Simulation summary

monoclinic N2 P2 Pb3 (space group Pm); MACE-MPA-0 (machine-learned potential) (remark: doubtful: it relaxed to a cell whose proportions differ from the given one's by over 8%); E_f: 0.6 eV per atom
monoclinic Hf4 Mg1 Pt1 (space group C2/m); SevenNet-l3i5 (machine-learned potential); E_f: -0.4 eV per atom
MgZn4O5 (space group P63mc); DFT (PBEsol); E_f: -1.7 eV per atom
AgAu2In (space group F-43m); SevenNet-0 (machine-learned potential); E_f: -0.1 eV per atom
orthorhombic In1 N4 Y3 (space group Cmmm); DFT-LDA; E_f: -1.6 eV per atom
AlBAs2 (space group C2/m); DFT-LDA (remark: doubtful: it includes the strain energy of another functional's geometry); E_f: 0.0 eV per atom
tetragonal Se2 Zn3 (space group P4mm); PET-OMat-S (machine-learned potential); E_f: -0.3 eV per atom
orthorhombic Al1 Nb2 O8 Sc1 (space group C222); DFT (PBEsol); E_f: -3.0 eV per atom
cubic Cs1 F6 K1 Ru1 (space group F-43m); DFT-LDA; E_f: -2.5 eV per atom
rhombohedral C2 Ga1 V1 (space group R3m); PET-OMat-S (machine-learned potential); E_f: 0.4 eV per atom
rhombohedral C2 Hf3 (space group R3m); DFT (PBE); E_f: -0.8 eV per atom
trigonal Ba2 Hf1 Se6 Zr1 (space group P-3m1); DFT (PBE) (remark: doubtful: it includes the strain energy of another functional's geometry); E_f: -1.6 eV per atom
Cu4SnN4 (space group P-43m); DFT (PBE); E_f: 0.8 eV per atom
monoclinic Ge4 S1 Se2 Te1 (space group Pm); SCAN (remark: doubtful: it includes the strain energy of another functional's geometry); E_f: -0.1 eV per atom
orthorhombic Hg1 O3 Pb1 (space group Cmcm); r2SCAN+rVV10 (remark: doubtful: it includes the strain energy of another functional's geometry); E_f: -0.8 eV per atom
tetragonal As4 In5 P1 (space group I-4); DFT (PBE) (remark: doubtful: it includes the strain energy of another functional's geometry); E_f: -0.2 eV per atom